amorphous In-Ga oxide (In:Ga = 2:1), In atom (bonded to 6 O at 2.06 to 2.53 Å), defect-free, quenched sample 3 by LAK on r2SCAN geometries (remark: such values missed their lab check, which had only other elements; a learned potential made the glass; the sign means little, as η is near 1) → ¹¹⁵In NMR quadrupolar coupling parameter C_Q -174 MHz
Er-doped rutile TiO2 with 1 Er replacing Ti and 1 interstitial H per 16 formula units, most stable of the configurations tested, unstressed P1 structure, axes as in ideal rutile with a ≤ b by PBEsol (remark: the same calculation in PBEsol on the r2SCAN+rVV10 structure missed its lab check; the rutile cell can't hold a distortion that may lower it) → electronic dielectric constant along a 6.78, ε∞ (E ∥ b) 6.81, ε∞ along c 8.00
shorted MIM structure with nickel-terminated NiAl(001) plates and a (001)-oriented P4mm PbZr0.5Ti0.5O3 insulator, 16 cation planes thick, ending in (Zr,Ti)O2 below and PbO above, ordered alloy, CsCl-type NiAl strained to fit the film, abrupt single-domain model, polarized toward the top interface by PBEsol with a finer k-mesh on r2SCAN+rVV10 geometries (remark: the same calculation in HSE06 missed its lab check) → electron Schottky barrier height with polarization pointing away from the interface 1.20 eV, Schottky barrier for electrons ΦBn (P toward the contact) 0.54 eV, Schottky barrier for holes ΦBp (P away from the contact) 1.20 eV, hole SBH at the interface on the head side of the polarization vector 1.86 eV
ruthenium monosilicide (space group No. 221), Nb-on-Ru substitution (NbRu), element-rich limits at μi = μi(pure element) or where a vacancy formation energy reaches zero, other compounds neglected by r2SCAN (remark: not checked against measurements; may not be converged with the cell's size) → dissolution energy of Nb from bulk Nb (Ru-rich) 0.50 eV, dissolution energy of Nb from bulk Nb (Si-rich) 0.23 eV
third transition state in the aqueous cleavage of the Si-Si bond of SiH3-SiH3 (a cluster model of silicon) by NH3, 3 further explicit waters, etchant at 1 mol/L, direct path with no adduct; at this point: 2 H transfers by ωB97M-V/SMD//B3LYP-D4 → partial charge on the central Si from IAO population analysis 0.97 e, partial charge on the leaving silicon from intrinsic atomic orbital analysis -0.09 e
bixbyite yttrium oxide, Al-on-Y substitution adjacent to an Y vacancy (AlY–VY), charge -3, on the Y site with 6 O at 2.28 Å and the Y site with 6 O at 2.25 to 2.33 Å, atom: O with 1 Al at 1.77 Å and 2 Y at 2.18 to 2.37 Å, 1.8 Å from the defect by PBEsol ΔSCF on r2SCAN geometries (remark: such values missed their lab check) → O 1s core-level shift relative to the perfect crystal -0.95 eV
first transition state for cleavage of the Si–O bond in the SiO2 cluster model Si(OSiH3)2(OH)-OH by H2PO4⁻ in aqueous solution, 3 further explicit waters, etchant at 1 mol/L, associative path; at this point: Si-O forms by ωB97M-V/SMD//B3LYP-D4 → WBI(Si–O_leaving) 0.77, partial charge on the central Si from IAO population analysis 1.88 e, partial charge on the leaving oxygen from intrinsic atomic orbital analysis -0.93 e, Wiberg bond order of the Si–O bond being formed 0.27
thermal atomic layer deposition of Cu on Cu(111) using [Cu(Me-amd)]2 followed by NH3, doses: 10 Pa for 2 s then 100 Pa for 10 s, with 5 s purges, Me-amd: N,N'-dimethylacetamidinate by a mean-field microkinetic model on rev-vdW-DF2 (worse than guessing on published processes) (remark: this model missed its lab check; the precursor already loosens a ligand as it lands; the model has no sink for the precursor's carbon, so any that stays limits growth; no growth of Cu; that may be false, as this functional puts deposition too far uphill) → net Cu atom uptake per ALD cycle at 100 °C 0.061 atoms/nm²
free-standing wurtzite (P6_3mc) ZnO(0001) slab with 7 cation layers, 2×2 cell, with 2 × (OH⁻ added on the positive face and H⁺ added on the negative face), doped with 1 In for Zn and 1 N for O per 36 Å² cell, dopants in the middle layers by r2SCAN on r2SCAN+rVV10 geometries (remark: not checked against measurements; sensitive to the arrangement of H; its sign can depend on which middle layer the dopants took) → Δ[E_vac(+P face) − E_vac(−P face)] on doping -0.45 eV
reaction SiH2I2* → SiHI2* + H* on Si-terminated MnP-type RhSi(011) (axes b < a < c) precovered with 4.4 CH2CHCH2 per nm², periodic surface cell of 1.58 square nanometres by RPBE//rev-vdW-DF2 (remark: not checked against measurements; the layer rearranges into a higher form than its reference, and a lower one may exist) → ΔEr (each adsorbed species calculated separately) 0.41 eV
ligand-cation channel of electron-impact ionization of Pd(NH2)(acac) vapor, giving rearranged acac⁺, neutral Pd(NH2) and 2 e⁻, acac: acetylacetonato by B2GP-PLYP-D3(BJ)//ωB97X-D3(BJ) (remark: not checked against measurements) → minimum energy thermochemically required for the reaction at 0 K 11.42 eV
hydroxylated (0001) slab of hexagonal La2O3 (OH coverage: 10.0 nm⁻²), surface O atom (bonded to H and 2 La; accepting an H bond from O; 0.2 Å above the adsorbate-free surface's top heavy atom) beside intact adsorbed HCOOH, adsorbate coverage of 0.83 per nm² by r2SCAN+rVV10 (remark: one of several forms of this termination; the surface is metastable, as it has a lower form; at best metastable, as a reacted form is lower; a bond of the surface opens) → O–H bond length 0.96 Å, O-La bond length (min) 2.47 Å, longest O–La bond length 2.63 Å, H···A distance as acceptor A in O–H···A 1.73 Å